DFT results

r²SCAN+D3(BJ) gives hexagonal zinc monoselenide [P6₂22] an enthalpy of formation of -0.7 eV/atom. As measured, ZnSe (F-43m) has a formation enthalpy of -163 kJ/mol, or -0.845 eV/atom (298 K).

PBEsol predicts that tetragonal ZnScSe₂ [P4/mmm] has an enthalpy of formation of -1.1 eV/atom.